formula, system, functional, remark, result
N vacancy near the interface of a Si₃N₄ layer on the polar faces of GaN, "1.4 Å into amorphous Si₃N₄ from interface 2 (N face, (0001̄), of GaN), site bonded to 3 Si", HISS, one site in one model; a metastable level in HSE06; the same calculation in HSE06 missed its lab check, +1/0 CTL relative to the GaN VBM 3.65 eV
an N vacancy with added F near the interface of SiO2 on the polar faces of GaN, "1.3 Å into the GaN from interface 1, the Ga face, (0001), of GaN against SiO2", r2SCAN, one site in one model; a metastable level in HSE06; its depth differs with its charge; the same calculation in HSE06 missed its lab check, +2/+1 CTL relative to the GaN VBM 1.54 eV; +1/0 CTL relative to the GaN VBM 1.54 eV
H interstitial near the Al₂O₃/GaN(0001) interface, "5.1 Å into GaN from interface 2, N face (0001̄) of GaN against Al₂O₃, bonded to 1 N at charge +1 and to 3 Ga at charge -1", r2SCAN, one site in one model; the same calculation in HSE06 missed its lab check, +1/-1 CTL relative to the GaN VBM 2.25 eV